Crystal & Symmetry & Case & Functional & ⁶⁹Ga nuclear quadrupole coupling eQV_zz/h [MHz] & N↑ − N↓ in the atom's Voronoi cell [electrons] \\
\hline
wurtzite GaN & P63mc & Mn on Ga's site next to Sc on Ga's site, charge +2, spin 1, about Cs symmetry, nucleus: Ga with 4 N at 1.92 to 2.06 Å, 3.27 Å from the atom with the most spin, mean of 2 alike & r2SCAN on HSE06 geometries & 30.4 & 0.008 \\